Hf2Zr2CN (space group Cmmm, No. 65), O atom occupying a N lattice site, 1 out of 4 | r2SCAN+D3(BJ) | density of states within about 0.4 eV of the Fermi energy: 0.465 states/eV per atom
TaVCrC2 (space group R3m), Si substituting for C (next to 3 Ta and 3 V), 1 in 14 | r2SCAN+rVV10 | density of states within about 0.4 eV of the Fermi energy: 0.599 states/eV per atom
ThPt4Ge12 (space group Im-3), neutral Ge vacancy, 34-atom cell | HSE06 | density of states within about 0.4 eV of the Fermi energy: 0.320 states/eV per atom
CuAl2-type iron digermanide, Sb atom occupying a Fe lattice site, 1 out of 8 | HSE06 | density of states within about 0.4 eV of the Fermi energy: 0.293 states/eV per atom | spin polarization P close to the Fermi level: 11.49 % | total magnetization of the cell: 16.05 μ_B | largest single-site spin moment (m_max): 2.929 μ_B